Simulation summary

otherwise clean Si0.5Ge0.5(001)-2×1, strained to the lattice of Si (−2.0%), reaction GaCH3* → Ga* + CH3* (decomposition of an adsorbed fragment; the group's CH3 moves to a surface Ge atom that is two bonds from its site) bridging the two atoms of one dimer (Si and Si), 2.36 nm² cell
functional: r2SCAN+rVV10
remark: one random arrangement of the alloy; the surface rearranged as it relaxed
new C-Ge bond length in the product: 1.97 Å